We ran r2SCAN molecular dynamics on one impact of a neutral 15 eV Ar atom on reconstructed a-SiO₂ surface with F (incident along the normal, aimed at a point 0.1 Å from the highest atom, which is F, on a line that passes 0.10 Å from F 0.8 Å above the top and 1.02 Å from Si 0.4 Å below the top, slab at 0 K, depths below the host's highest atom, negative above it) (remark: one trajectory, not a mean; a learned potential made the glass) and found that its distance from the projectile to its nearest atom (at 1.3 fs) is 3.24 Å, its distance from the projectile to its nearest atom (at 8.9 fs) is 2.59 Å, its distance from the projectile to its nearest atom (at 16.7 fs) is 1.97 Å, its distance from the projectile to its nearest atom (at 24 fs) is 1.68 Å, its distance from the projectile to its nearest atom (at 28.1 fs) is 1.75 Å and its distance from the projectile to its nearest atom (at 69.5 fs) is 3.09 Å. We ran r2SCAN molecular dynamics on one impact of a neutral 25 eV Kr atom on Si(100)-(2×1):Br with one Br per dimer Si atom (0° incidence (along the normal), aimed 0.1 Å from the top Si atom, passing an Br 2.1 Å above the top at 0.77 Å and an Si at the top at 0.10 Å, slab temperature 0 K, depths from the uppermost host atom, positive into the slab) (remark: one trajectory, not a mean) and found that its distance from the projectile to its nearest atom (at 1.3 fs) is 3.98 Å, its distance from the projectile to its nearest atom (at 9.8 fs) is 3.35 Å, its distance from the projectile to its nearest atom (at 18.4 fs) is 2.73 Å, its distance from the projectile to its nearest atom (at 27.3 fs) is 2.15 Å, its distance from the projectile to its nearest atom (at 38.4 fs) is 1.85 Å and its distance from the projectile to its nearest atom (at 41.3 fs) is 1.91 Å. We ran r2SCAN molecular dynamics on one impact of a neutral 25 eV Ar atom on β-Si₃N₄(0001) with 6.0 NH₂ and 6.0 NH groups per nm², F-substituted at 6.0 NH₂ sites per nm² (incidence along the surface normal, impact parameter 0.14 Å with respect to H at height 0.7 Å and 0.53 Å with respect to N at depth 0.2 Å, surface temperature 0 K, depth counted downward from the top host atom) (remark: one trajectory, not a mean) and found that its distance from the projectile to its nearest atom (at 1.2 fs) is 2.95 Å, its distance from the projectile to its nearest atom (at 7.1 fs) is 2.30 Å, its distance from the projectile to its nearest atom (at 13 fs) is 1.69 Å, its distance from the projectile to its nearest atom (at 20 fs) is 1.42 Å, its distance from the projectile to its nearest atom (at 27.8 fs) is 1.56 Å and its distance from the projectile to its nearest atom (at 28.5 fs) is 1.50 Å. When one impact of a neutral 15 eV Ar atom on ML WS₂ (0° (normal) incidence, 0.49 Å from S at the surface top and 1.42 Å from W 1.6 Å below the top, 0 K, depth below the topmost host atom, negative for positions above it) is calculated with r2SCAN molecular dynamics (remark: one trajectory, not a mean), the distance from the projectile to its nearest atom (at 69 fs) is 2.39 Å, the distance from the projectile to its nearest atom (at 83.9 fs) is 2.77 Å, the distance from the projectile to its nearest atom (at 96.5 fs) is 3.18 Å, the distance from the projectile to its nearest atom (at 108.7 fs) is 3.59 Å and the distance from the projectile to its nearest atom (at 120.9 fs) is 4.12 Å. We ran r2SCAN molecular dynamics on one impact of a neutral 75 eV Ar atom on bare Cu(111) (incident along the normal, aimed at a point 0.1 Å from the middle of the widest gap between the top atoms, on a line that passes 1.36 Å from Cu at the top and 1.47 Å from Cu at the top, slab at 0 K, depths below the host's highest atom, negative above it) (remark: one trajectory, not a mean) and found that its distance from the projectile to its nearest atom (at 0.7 fs) is 3.96 Å, its distance from the projectile to its nearest atom (at 4.1 fs) is 3.36 Å, its distance from the projectile to its nearest atom (at 7.5 fs) is 2.78 Å, its distance from the projectile to its nearest atom (at 11 fs) is 2.24 Å, its distance from the projectile to its nearest atom (at 14.5 fs) is 1.77 Å and its distance from the projectile to its nearest atom (at 18.2 fs) is 1.50 Å. We ran r2SCAN molecular dynamics on one impact of a neutral 35 eV Ar atom on bare amorphous InGaZnO₄ (impinging along the normal, 0.1 Å off the middle of the widest gap between top atoms, lateral distances 1.13 Å to O sitting 1.8 Å below the top and 1.83 Å to Zn sitting 2.4 Å below the top, 0 K slab, depths referenced to the host's top atom (positive below, negative above)) (remark: one trajectory, not a mean; a learned potential made the glass) and found that its distance from the projectile to its nearest atom (at 35.4 fs) is 1.77 Å, its distance from the projectile to its nearest atom (at 42.7 fs) is 2.19 Å, its distance from the projectile to its nearest atom (at 65.2 fs) is 1.79 Å, its distance from the projectile to its nearest atom (at 83.4 fs) is 2.61 Å, its distance from the projectile to its nearest atom (at 181.5 fs) is 2.58 Å and its distance from the projectile to its nearest atom (at 261.7 fs) is 2.76 Å. When one impact of a neutral 5 eV Cl atom on bare Ru(0001) slab (normal incidence, impact parameters 0.77 Å to top-layer Ru and 1.30 Å to Ru at depth 2.0 Å, slab at 0 K, depth measured from the topmost host atom, positive inward) is calculated with r2SCAN molecular dynamics (remark: one trajectory, not a mean), the distance from the projectile to its nearest atom (at 61 fs) is 2.35 Å, the distance from the projectile to its nearest atom (at 73.5 fs) is 2.69 Å, the distance from the projectile to its nearest atom (at 131.1 fs) is 3.09 Å, the distance from the projectile to its nearest atom (at 190.3 fs) is 2.69 Å, the distance from the projectile to its nearest atom (at 238.2 fs) is 2.16 Å and the distance from the projectile to its nearest atom (at 369 fs) is 2.10 Å.